Computed values

formula  space group  case  theory  remark  result
CdI2-type nickel dioxide  -  uniaxial strain ∥ [0001]: -3%  r2SCAN+D3(BJ)  -  E_strain 1.205 meV/atom; σ (uniaxial, tension positive) -1.409 GPa
PtS (platinum(II) sulfide)  P4₂/m  applied [100]–[001] shear of +2.25%  DFT-PBEsol  -  E_strain 1.163 meV/atom; shear component of the stress tensor 0.986 GPa
CaC₄O₄ (calcium squarate)  I4₁/amd  uniaxial strain ∥ [100]: -0.8%  DFT-PBEsol  -  E_strain 0.405 meV/atom; σ (uniaxial, tension positive) -0.944 GPa
Na2H11PO8  Pmn21  -1.5% uniaxial strain along [100]  PET-OMat-S+D3(BJ) (machine-learned potential)  -  E_strain 0.271 meV/atom; σ (uniaxial, tension positive) -0.648 GPa
trirutile O₆Ta₂V  -  (001)-plane biaxial strain: +1%  MACE-MPA-0 (machine-learned potential)  not the ground state  E_strain 2.297 meV/atom; average in-plane stress (tensile positive) 3.025 GPa
Ga2AlAs3  I-4m2  -1.2% biaxial strain in the (001) plane  DFT (r2SCAN)  -  E_strain 2.685 meV/atom; average in-plane stress (tensile positive) -1.538 GPa
MgSiO₃ (magnesium metasilicate)  P2₁/c  (100)-plane biaxial strain: +3%  DFT (r2SCAN)  -  E_strain 9.642 meV/atom; average in-plane stress (tensile positive) 4.467 GPa
D024 Pt₃Ti  -  applied [0001]–[112̄0] shear of +1.12%  MEAM (force field)  -  E_strain 0.435 meV/atom; shear component of the stress tensor 0.811 GPa